| compound | symmetry | system | theory | remark | result |
|---|---|---|---|---|---|
| Nb2C | P-3m1 | B_C, 1 in 9 | PBE | - | electronic DOS in a window of about ±0.4 eV centered on the Fermi energy 0.536 states/eV per atom |
| CoAl | P63/mmc | - | PBE | - | electronic DOS in a window of about ±0.4 eV centered on the Fermi energy 0.857 states/eV per atom; spin polarization around the Fermi energy -29.73 %; highest spin moment of any atom 0.627 μB |
| Zr4C3N | Pm-3m | F_C, 1 in 12 | PBE | - | electronic DOS in a window of about ±0.4 eV centered on the Fermi energy 0.214 states/eV per atom |
| CsCl-type LaHg | - | v_La⁰, 32-atom cell | r2SCAN+rVV10 | doubtful | electronic DOS in a window of about ±0.4 eV centered on the Fermi energy 1.032 states/eV per atom |
| TiVO4 | P2_1 | - | PBE | - | electronic DOS in a window of about ±0.4 eV centered on the Fermi energy 0.424 states/eV per atom; spin polarization around the Fermi energy 87.46 %; highest spin moment of any atom 0.750 μB |
| Mg4CoO5 | R-3m | N_O (site 1 of 3), 6.67% N | PBEsol | - | electronic DOS in a window of about ±0.4 eV centered on the Fermi energy 0.265 states/eV per atom; cell spin magnetic moment 9.741 μB; highest spin moment of any atom 2.599 μB |
| Sc4Ir7Si6 | Im-3m | neutral Si vacancy, 34-atom cell | r²SCAN | - | electronic DOS in a window of about ±0.4 eV centered on the Fermi energy 0.476 states/eV per atom |
| Ni2Al5 | P6_3/mmc | v_Al⁰ (next to 6 Al and 6 Ni), 28-atom cell | r²SCAN | - | electronic DOS in a window of about ±0.4 eV centered on the Fermi energy 0.331 states/eV per atom |
| TaNb2N3 | P-6m2 | v_Nb⁰, 24-atom cell | PBE | - | electronic DOS in a window of about ±0.4 eV centered on the Fermi energy 0.298 states/eV per atom |
| Hf3TaNb2N6 | P3m1 | - | PBEsol | - | electronic DOS in a window of about ±0.4 eV centered on the Fermi energy 0.306 states/eV per atom |
| Sc2Pt3Si2 | Pbam | - | r²SCAN | - | electronic DOS in a window of about ±0.4 eV centered on the Fermi energy 0.203 states/eV per atom |
| NiCuAl2 | P4/mmm | Ag_Cu, 25% Ag | LDA | - | electronic DOS in a window of about ±0.4 eV centered on the Fermi energy 0.245 states/eV per atom |